Within rVV10, C14H16Cl2N2O6 (space group P-1) (remark: doubtful) is found to have a harmonic mean of the directional hole effective masses of 4.335 m_0.

Pb2STe (space group I-42d, tetragonal) was studied in PBEsol (remark: doubtful), where its harmonic mean of the directional hole effective masses equals 0.560 m_0.

ilmenite CdTiO3 was studied in r2SCAN (remark: doubtful), where its harmonic mean of the directional hole effective masses equals 1.426 m_0.

Cd3Sn2Se3TeS (space group Cm, monoclinic) (in the unit cell of Cd3Zn2Se3TeS) was studied in r2SCAN, where its harmonic mean of the directional hole effective masses equals 0.626 m_0.